Calculated properties

According to ωB97M-V//r2SCAN+rVV10, H2O adsorbed on a full inhibitor layer of hexafluoroacetylacetone (enol) (bound by Hhfac + NH2* → C5HO2F6* + NH3; 1.7 per nm²) on amorphous Si3N4 with 4.3×10¹⁴ cm⁻² NH2 and 4.3×10¹⁴ cm⁻² NH (supercell area of 1.16 nm²) (remark: r2SCAN+rVV10 missed its lab check on layers' densities and losses; one patch of a glass that a learned potential made; the slab has a lower form) has an adsorption energy for molecular (undissociated) adsorption, negative if favourable of -0.32 eV.
According to r2SCAN ΔSCF on r2SCAN+rVV10 geometries, an N atom (in C6H18HfN3; bonded to 2 C and Hf, and to Ti of the surface) of the adsorbed product of the step Hf(NMe2)4 → Hf(NMe2)3* + NMe2* on pristine (110) facet of rutile-type TiO2 (surface coverage 0.87 nm⁻²) (remark: not checked against measurements; the product may have lower forms) has a N 1s XPS chemical shift vs. N bonded to 2 C and one Hf in gaseous tetrakis(dimethylamido)hafnium of 0.95 eV, an initial-state term of ΔEB(N 1s), referenced to N coordinated to 2 C and Hf in the free Hf(NMe₂)₄ molecule of 2.47 eV and a N 1s BE shift, final-state part (ref. N bonded to 2 C and Hf in TDMAH gas) of -1.52 eV.
At the ωB97M-V//r2SCAN+rVV10 level, the reaction C3H9OSi* + H* → C3H10OSi at a full inhibitor layer of (dimethylamino)trimethylsilane (bound by SiMe3(NMe2) + H* → SiC3H9* + C2H7N; 2.8 per nm²) on non-crystalline SiO2 with 4.1 surface OH groups per square nanometer (supercell area of 1.45 nm²) (remark: r2SCAN+rVV10 missed its lab check on layers' densities and losses; a lower path may exist; an unconfirmed saddle; one patch of a glass that a learned potential made; the slab has a lower form) shows a barrier height of 1.52 eV.
At the ωB97X-D3(BJ) level, the reactant complex of the gas-phase protolysis Ir(MeCp)(cod) + HCOOH → Ir(HCOO)(cod) + MeCpH (singlet; MeCpH: 1-methylcyclopentadiene, cod: 1,5-cyclooctadiene) shows a molar entropy at 298 K and 1 bar referenced to the isolated reactants of -162.5 J/(mol K) and a Hirshfeld group charge Q of the atoms originating from the first reactant of 0.05 e.
At the r2SCAN ΔSCF on r2SCAN+rVV10 geometries level, an O atom (bonded to 2 Si of the surface; accepting an H bond from O) of reacted H2O2 (split into O (on Si) and H2O (with no bond to the surface)) on Si(100)-(2×1), with one H on each dimer atom (coverage 0.85 per nm²) (remark: not checked against measurements; other products may be lower) shows an O 1s XPS chemical shift vs. O bonded to both H and O in the free H2O2 molecule of -4.69 eV, an initial-state part of the O 1s shift (relative to O bonded to H and O in gaseous H2O2) of -1.12 eV and a final-state (screening) part of the O 1s shift (relative to O bonded to H and O in gaseous H2O2) of -3.57 eV.
At the HSE06 on r2SCAN+rVV10 geometries level, a free-standing (10-10) film of 6 cation layers cut from wurtzite (P63mc) AlN (bare) (remark: this method missed its lab check; the k-mesh can miss a band edge) shows a mean bulk-based ionization potential (IP) of the top and bottom surfaces of 6.67 eV.
At the ωB97M-V//ωB97X-D3(BJ) level, the gas-phase ion-pair formation e⁻ + AlMe3(AsH3) → AlMe3⁻ + AsH3⁺ + e⁻ (remark: not checked against measurements) shows a minimum energy thermochemically required for the reaction at 0 K of 10.20 eV.
According to ωB97X-D3(BJ), the gas-phase abstraction reaction of H atoms with GaF3 to give GaF2 and HF has a Ga–F bond distance (reacting bond, first reactant) of 1.73 Å, a Mayer bond order of the first reactant's reacting gallium–fluorine bond of 1.06 and a Hirshfeld charge of Ga in the first reactant of 0.83 e.
According to r2SCAN+rVV10//rev-vdW-DF2, Co(CH3CH(CH2)NC(CH3)NCH(CH3)CH3)(iPr-amd) adsorbed on Co/Si-terminated CoSi(100) (iPr-amd: N,N'-diisopropylacetamidinate) (remark: the same calculation in rev-vdW-DF2 missed its lab check; the energy of spin polarization is rev-vdW-DF2's; the slab's lower magnetic state isn't used) has a ΔE_form (ref. Co(s), CH4(g), NH3(g), H2(g)) of 12.58 eV.
According to optB88-vdW//rev-vdW-DF2, SiH2Cl* on acac-precovered NiSi(111) (mixed Ni–Si termination, 1.9 acac ligands/nm²) (1.54 nm² cell, acac: acetylacetonate) (remark: the same calculation in rev-vdW-DF2 missed its lab check on clean surfaces) has a formation energy taking SiH4(g), HCl(g) and H2(g) as reference states of -1.57 eV.
According to transition-state theory on PBE0-D3(BJ), the gas-phase reaction SnH3(NHtBu) → SnH2 + tBuNH2 (remark: not checked against measurements) has a log10 of the high-pressure-limit rate constant in s⁻¹ at 200 °C of -7.1, a log10 of the high-pressure-limit rate constant in s⁻¹ at 300 °C of -3.6 and a log10 of the high-pressure-limit rate constant in s⁻¹ at 400 °C of -1.0.
At the B2GP-PLYP-D3(BJ)//ωB97X-D3(BJ) level, the formation of the AsH⁺/Br⁻ ion pair in electron collisions with free AsHBr molecules (remark: not checked against measurements) shows a minimum energy thermochemically required for the reaction at 0 K of 8.82 eV.
At the a mean-field microkinetic model on optB88-vdW//rev-vdW-DF2 (worse than guessing on published processes) level, thermal ALD of Ru on Ru(0001) from Ru(CH3)Cp(CO)2, then O2, then NH3 (doses: 10 Pa for 2 s then 100 Pa for 10 s then 100 Pa for 10 s, with 5 s purges) (remark: this model missed its lab check; the model has no sink for the precursor's carbon, so any that stays limits growth; near this end, the cycles swing, perhaps falsely, and their mean is taken) shows a minimum ALD-window substrate temperature (50–400 °C scanned) of 225 °C.
According to transition-state theory on r2SCAN+rVV10, 1,2-ethanedithiol adsorbed on bare W(110) (1.13 nm² cell, gas at 10 Pa) has a log10 of the equilibrium fractional coverage of the molecular (non-dissociated) precursor state at 250 °C, ignoring its reactions of 0.0.
According to ωB97X-D3(BJ), the transition state for gas-phase addition of SiH4 to WOCl4 to form W(SiH3)(OH)Cl4 (singlet pathway) has an unsigned imaginary frequency νi of 1498 1/cm, a W–H bond length (additional bond between the reactants) of 1.89 Å, a Mayer bond order of the extra tungsten–hydrogen bond connecting the two reactant fragments of 0.21 and a Hirshfeld group charge Q of the atoms originating from the first reactant of -0.12 e.
According to r2SCAN with a full core hole, an O atom (of a hydroxyl; neighbours Zn at 2.12 Å (which has 4 O), In at 2.25 Å (5 O), In at 2.40 Å (6 O); H at 0.970 Å; 0.97 Å from the defect) at interstitial H (charge +1; as a hydroxyl; nearest metals In at 2.8 Å, Zn at 2.9 Å, In at 3.0 Å, Zn at 3.0 Å and In at 3.1 Å) in InGaZnO4 in a low-density amorphous state at 5.24 g/cm³ (remark: such values missed their lab check; a learned potential made the glass; includes a lasting rearrangement of the glass) has a shift in the O K-edge absorption threshold with respect to the same atom without the defect of 1.95 eV and a centre-of-gravity shift of the O K-edge absorption spectrum with respect to the same atom in the defect-free cell of 0.63 eV.